{"compound": "hexagonal ordered Hf0.25Zr0.75", "space_group": "P63/mmc", "system": "(11-21)-oriented surface", "method": "DFT-r2SCAN", "work function [eV]": 3.57}
{"compound": "Th2MgGa2", "space_group": "P4/mbm", "system": "(301) surface", "method": "DFT-r2SCAN", "work function [eV]": 3.58}
{"compound": "L21 YPd2Sn", "system": "(331)-oriented surface", "method": "DFT-PBEsol", "work function [eV]": 3.37}
{"compound": "ReB2-type MnB2", "system": "(20-21)-oriented surface", "method": "DFT-r2SCAN", "work function [eV]": 4.40, "observed": "MnB2 (P6/mmm): work function = 4.14 eV (probably effective work function, thermionic emission)"}
{"compound": "tetragonal Ti2Al", "space_group": "I4/mcm", "system": "(111)-oriented surface", "method": "DFT-r2SCAN", "work function [eV]": 3.63}
{"compound": "rhombohedral Ca2Pd6Sb", "space_group": "R-3m", "system": "(10-11)-oriented surface", "method": "DFT-r2SCAN", "work function [eV]": 3.96}
{"compound": "rhombohedral BaCu2Ga", "space_group": "R-3m", "system": "(11-26)-oriented surface", "method": "DFT-r2SCAN", "work function [eV]": 2.85}
{"compound": "trigonal ordered Mg1.5Zn0.5Au", "space_group": "P-3m1", "system": "(10-12)-oriented surface", "method": "DFT-r2SCAN", "work function [eV]": 3.99}
{"compound": "tetragonal NiCuZn2", "space_group": "P4/mmm", "system": "(102)-oriented surface, no spin", "method": "DFT-r2SCAN", "work function [eV]": 4.81}
{"compound": "rhombohedral Hf2V3Co", "space_group": "R-3m", "system": "(11-23)-oriented surface, no spin", "method": "DFT-r2SCAN", "work function [eV]": 3.76}
{"compound": "ThOs2Ge2", "space_group": "I4/mmm", "system": "(103) surface", "method": "DFT-r2SCAN", "work function [eV]": 4.41}
{"compound": "FeRh5Al4", "space_group": "P4/mmm", "system": "(110) surface", "method": "DFT-r2SCAN", "work function [eV]": 4.87}